According to GGA-PBEsol, MoRu2Al in P4/mmm has a lowest zone-center optical phonon frequency (negative if imaginary) of 116.3 cm-1.
According to PET-OMAD-S (machine-learned potential), HfIr3 in Pm-3m has a lowest zone-center optical phonon frequency (negative if imaginary) of 131.0 cm-1.